{"compound": "low-density non-crystalline InGaZnO4 (mass density 5.53 g/cm³)", "system": "O atom (of those within 4 Å) whose 1s level changes most at an O vacancy (charge +2)", "method": "HSE06 ΔSCF on r2SCAN geometries", "remark": "not checked against measurements; a learned potential made the glass; some sites include a lasting rearrangement of the glass", "1σ width of the O 1s core-level shift (CLS) distribution for 33 sites [eV]": 0.59}